Computed values

## SrCa2RhO5 in Immm
DFT (r2SCAN) results
pressure derivative of the band gap: -0.7 meV/GPa
calculated change in band gap per unit volumetric strain: 0.09 eV
calculated hydrostatic deformation potential of the lowest direct gap (dE/d ln V): 0.08 eV
normalized volume derivative of the magnetic moment, (V/M)(dM/dV): 1.08
B: 134 GPa

## C6H10Cl6O2 in P2_1/c
r2SCAN+rVV10 results
pressure derivative of the band gap: 26.5 meV/GPa
calculated change in band gap per unit volumetric strain: -0.28 eV
calculated hydrostatic deformation potential of the lowest direct gap (dE/d ln V): -0.10 eV
B: 10.5 GPa